Calculated properties

SrTiN2 (P4/nmm) was studied in r2SCAN (remark: doubtful), where its electron effective mass equals 0.29 mₑ. boron arsenide (P63/mmc) was studied in rev-vdW-DF2 (remark: doubtful), where its lattice parameter c equals 7.357 Å. SnSiGe2 (P-4m2) was studied in HSEsol (remark: doubtful: the step to a band edge, which was taken from another method's bands, may not hold here), where its computed minimum vertical band gap equals 0.663 eV. WTiSi2 (Pmc21) (-0.75% axial strain in the [010] direction) was studied in r2SCAN, where its volume per atom equals 14.3 Å3/atom.